Al2GeSiO7 (#8), +0.5% biaxial strain in the (001) plane by r²SCAN (remark: doubtful) => hole mass (harmonic mean over directions) 2.020 m_e
Ti3InN4 (Pm-3m) by PET-OMat-S (machine-learned potential) => lowest optical phonon at the zone centre (negative if imaginary) 132.2 cm⁻¹